Computed values

derived from the RPA on the volume (on r²SCAN's orbitals) predicts that pyrochlore indium germanate has a mass density ρ within the random phase approximation (RPA) of 7.05 g/cm^3.